Simulation summary

HSE06 predicts that Ba4BiNTe (I4mm) has a calculated direct band gap of 1.03 eV.

r2SCAN predicts that LaMoN3 (R3c) has a calculated density of 7.00 g cm⁻³, an E_hull (compound itself excluded from the hull) of -7 meV per atom and an atomization energy per atom of 5.88 eV per atom.

r2SCAN predicts that Nd14Ti15O39S12 (Cmm2) has an average volume per atom of 15.2 Å³ per atom.

PBEsol, quasi-harmonic to first order gives HoPd2Ge2 (I4/mmm) an average linear thermal expansion coefficient at 300 K (PBEsol) of 12.8 ppm/°C, a DFT-PBEsol average linear TEC in the range 300–1000 K of 13.1 ppm/°C, an average Grüneisen parameter at 300 K (PBEsol) of 2.07 and a thermal pressure coefficient αK_T at 300 K (PBEsol) of 4.69 MPa/K.

PBE gives SrCu2SiSe4 (I222) a calculated electronic band gap of 0.46 eV.

PBEsol gives Cu3Ge4As7 (C2) a mean linear thermal expansion coefficient at 300 K (full QHA, PBEsol) of 6.5 ppm/°C and a magnitude ratio of negative to positive mode contributions to the CTE at 300 K (PBEsol) of 27 %.

r²SCAN, of the electrons alone, at long wavelengths predicts that CsVTeO6 (P4_1) has an optical refractive index of 2.198 and a Δn of 0.074.

r2SCAN gives Sr2Pd (Pnma) a width of the energy window where the principal components of Re ε differ in sign of 0.00 eV, a CIE 1976 a,b chroma of 13, a L* of 76, a redness (a*) of 3, a b* of 13 and a minimum plasma energy over polarizations of 2.02 eV.

r²SCAN+rVV10 gives Ag2SbTe3 (P-3m1) an average 700–1350 nm optical absorption per particle volume for a small spherical nanoparticle in water of 4.5 μm² per μm³ and an average 400–700 nm optical absorption per particle volume for a small spherical nanoparticle in water of 9.2 μm² per μm³.

r²SCAN+rVV10 predicts that ordered Mg0.5Zn0.5Se (I-42d) has a static dielectric constant ε_0 in the Fröhlich polaron model of 7.9.

G₀W₀@r²SCAN gives KNbS2 (P6_3/mmc) (start: r²SCAN) a minimum direct band gap E_g (G0W0 on r2SCAN) of 1.79 eV and an offset of the smallest direct gap above the band gap in G0W0 starting from r2SCAN of 0.42 eV.

G0W0 with spin-orbit coupling predicts that LiLaTe2 (R-3m) has a calculated electronic band gap of 1.65 eV.

r2SCAN predicts that CsAu3Te2 (P-3m1) has an ε_inf of 5.87, a min. optical phonon freq. of 19 1/cm, a maximum zone-center phonon frequency with LO-TO splitting of 198 1/cm and a local-mode frequency of cesium with the rest of the lattice clamped of 40 1/cm.

r2SCAN predicts that Pd5HgSb (P4/mmm) has a formation energy per atom of -0.32 eV per atom.

r²SCAN+rVV10 predicts that LaAu3 (P63/mmc) has an average volume per atom of 22.2 Å³ per atom.

r2SCAN gives orthorhombic CuTe a calculated density of 6.57 g cm⁻³, an atomization energy per atom of 3.16 eV per atom and an electronic DOS g(E_F) of 0.35 per eV per atom. In the lab, CuTe (Pmmn) shows a density of 7.09 g/cm³ (orthorhombic, 298 K) and a cohesive energy of 578 kJ/mol (heats of formation).

PBEsol gives BiGaO3 (Cm) a formation energy per atom of -1.59 eV per atom.

PBE predicts that Sc2NF2 (P-3m1) has a calculated density of 3.47 g cm⁻³, an E_hull (compound itself excluded from the hull) of 8 meV per atom, an atomization energy per atom of 6.04 eV per atom and an electronic DOS g(E_F) of 0.25 per eV per atom.

r²SCAN, of the electrons alone, at long wavelengths predicts that double perovskite Sr2ZnMoO6 (I4/m) has an optical refractive index of 2.200 and a Δn of 0.001.

r²SCAN+rVV10 gives K6Na(AsF6)7 (P-3) an average volume per atom of 16.3 Å³ per atom.

r2SCAN gives Ba3WO6 (R-3) a formation energy per atom of -2.91 eV per atom.

r2SCAN gives LiMgCuSi2 (I-4m2) a calculated density of 3.26 g cm⁻³, an E_hull (compound itself excluded from the hull) of 133 meV per atom, an atomization energy per atom of 3.37 eV per atom and an electronic DOS g(E_F) of 0.27 per eV per atom.

linear response in r²SCAN predicts that TiNb8Ga (R3m) has a λ_e-ph of 1.04.

PBEsol, Reuss's bound at 300 K predicts that Na2TmTl5 (P4/mmm) has a B_R (300 K, PBEsol) of 25 GPa.

r²SCAN+rVV10 gives CuSi2P3 (Imm2) a calculated electronic band gap of 0.00 eV.

HSE06 gives K2MgRuH6 (P-3m1) a calculated direct band gap of 3.63 eV.

r2SCAN predicts that ScH (P4/nmm) has a phonon-limited resistivity at 300 K along the most conductive direction (r2SCAN) of 34.63 μΩ cm, a maximum-to-minimum directional resistivity ratio from the r²SCAN functional of 1.98, a ρ_ph(77 K) from Ziman's formula with r2SCAN of 6.99 μΩ cm, a phonon-limited temperature coefficient of resistivity α (r2SCAN, 300 K) of 0.377 % per K, a Drude relaxation time at 300 K (r2SCAN) of 10.2 fs and a Drude plasma frequency calculated with r2SCAN of 3.05 eV.

PBEsol gives Li2PdGa (F-43m) (wavelength: 633, thickness: 10) a minimum plasma energy over polarizations of 7.47 eV, a ratio of the two largest principal plasma energies (smaller/larger) of 1, a power reflection coefficient at 633 nm of 87 %, a −ε_1/ε_2 at 633 nm of 3.52, a L* of 92 and a redness (a*) of -5.

r2SCAN gives Na3TaO4 (C2/m) an average volume per atom of 14.3 Å³ per atom.

r2SCAN predicts that NaSb(BO3)2 (R-3) (temperature: 300) has a Γ_4ph/Γ_total of heat-carrying phonons at 300 K (r2SCAN, BTE) of 9 % and a phonon MFP at 50% of cumulative κ_L at 300 K from the Boltzmann transport equation with r2SCAN of 54.3 nm.

r2SCAN gives K2CeF6 (P-62m) an average volume per atom of 15.2 Å³ per atom.

HSE06 predicts that In2ZrBr6 (Fm-3m) has a calculated direct band gap of 3.54 eV.